With r²SCAN with HSE06 band edges, we obtain for an Y vacancy defect in RuYNaH6 in F-43m (in the growth that favours it most) (remark: further charges may be stable) a formation energy for E_F in the middle of the band gap of 6.70 eV.
Calculations on interstitial As in In3AlAs4 in P-43m (in the growth that favours it most) with r²SCAN+rVV10 with HSE06 band edges (remark: further charges may be stable) yield a formation energy for E_F in the middle of the band gap of 3.00 eV.
Calculations on interstitial Li in Cd2P6O17 in P21/c (in the growth that favours it most) with r²SCAN with HSE06 band edges (remark: further charges may be stable; By its imaginary polar vibration the perfect crystal would distort at 0 K, and these numbers are for the undistorted form) yield a formation energy for E_F in the middle of the band gap of 0.53 eV.
Calculations on a B-on-N antisite in Ga7BN8 in Cm (site 4b at 0.08 0.28 0.53, in the growth that favours it most) with r²SCAN with HSE06 band edges (remark: further charges may be stable) yield a formation energy for E_F in the middle of the band gap of 4.45 eV.
Calculations on a Sc vacancy defect in GaScCu2O4 in P-3m1 (in the growth that favours it most) with r²SCAN with HSE06 band edges (remark: further charges may be stable) yield a formation energy for E_F in the middle of the band gap of 2.73 eV.
Calculations on Sn on In's site in In6MoO12 in R-3 (in the growth that favours it most) with r²SCAN with HSE06 band edges (remark: further charges may be stable) yield a formation energy for E_F in the middle of the band gap of -1.06 eV.
Calculations on a Li-on-Ca substitution in burpalite (ZrCaNa2Si2O7F2) (in the growth that favours it most) with r²SCAN with HSE06 band edges (remark: further charges may be stable) yield a formation energy for E_F in the middle of the band gap of 0.22 eV.
Calculations on a Cl-on-O substitution in scheelite-type TcKO4 in I41/a (in the growth that favours it most) with r²SCAN with HSE06 band edges yield a formation energy for E_F in the middle of the band gap of 1.26 eV.
With r²SCAN with HSE06 band edges, we obtain for a Pm-on-Ti substitution in brookite TiO2 (in the growth that favours it most) a formation energy for E_F in the middle of the band gap of 2.42 eV.
With r²SCAN with HSE06 band edges, we obtain for an As-on-Ge substitution in RhNbGe in F-43m (in the growth that favours it most) (remark: further charges may be stable) a formation energy for E_F in the middle of the band gap of -0.22 eV.
Calculations on a F-on-O substitution in CaFe2O4-type Sc2SrO4 (site 4c at 0.38 0.25 0.52, in the growth that favours it most) with r²SCAN with HSE06 band edges (remark: further charges may be stable) yield a formation energy for E_F in the middle of the band gap of -1.17 eV.
With r²SCAN with HSE06 band edges, we obtain for an Al vacancy defect in chalcopyrite AlAgS2 (in the growth that favours it most) a formation energy for E_F in the middle of the band gap of 2.35 eV.
With r²SCAN+rVV10 with HSE06 band edges, we obtain for a Se-on-Mo antisite in MoWSe4 in P-6m2 (in the growth that favours it most) (remark: further charges may be stable) a formation energy for E_F in the middle of the band gap of 2.97 eV.
Calculations on an In-on-Ag antisite in In3AgP2Te2 in P-4m2 (in the growth that favours it most) with r²SCAN+rVV10 with HSE06 band edges (remark: further charges may be stable) yield a formation energy for E_F in the middle of the band gap of 0.51 eV.
With r²SCAN with HSE06 band edges, we obtain for a B-on-Al antisite in Al7BN8 in Cm (site 2a at 0.52 0 0.0, in the growth that favours it most) (remark: further charges may be stable) a formation energy for E_F in the middle of the band gap of 1.43 eV.
With r²SCAN+rVV10 with HSE06 band edges, we obtain for a W-on-S antisite in 2H-WS2 in P63/mmc (in the growth that favours it most) a formation energy for E_F in the middle of the band gap of 4.98 eV.